DFT results

rhombohedral nickel nitride Ni3N2 (space group #167) was studied in r2SCAN, where its V/N equals 9 Å^3/atom.
monoclinic hafnium nitride Hf4N5 (space group #12) was studied in HSE06, where its computed bandgap energy equals 0.0 eV.
Within SOGGA, rhombohedral Re2Ba6N6O (space group #148) (under biaxial strain of +1.6% in the (0001) plane, other dimensions fixed) is found to have a net spin moment of 0.0 Bohr magnetons per atom.
Within r²SCAN+D3(BJ), AlAsSe (space group P21/m) is found to have a hole effective mass m_h* harmonically averaged over directions of 0.796 m0, an isotropic shear modulus μ (Hill approximation) of 12.53 GPa, a Young's modulus E in the Hill approximation of 31.44 GPa and a Poisson's ratio from the Hill-averaged bulk and shear moduli of 0.254.
cubic strontium iron zinc oxide Sr2FeZnO6 (space group #225) was studied in r2SCAN, where its average DOS within approximately ±0.2 eV of the Fermi level equals 0.417 states/eV per atom, its spin polarisation near the Fermi level equals -92.75 % and its largest local spin magnetic moment μ_spin equals 2.498 μB.
Pb4CdS3Se2 (space group R3m) was studied in r2SCAN, where its computed bandgap energy equals 0.8 eV.
W2Co3Ni3 (space group R32) (+2.25% biaxial strain in the (0001) plane) was studied in MVS, where its average DOS within approximately ±0.2 eV of the Fermi level equals 0.807 states/eV per atom.
Within HISS, tetragonal Ti8AgPdZn2 intermetallic (space group #139) (under uniaxial strain of +0.5% in the [001] direction) is found to have a computed bandgap energy of 0.0 eV.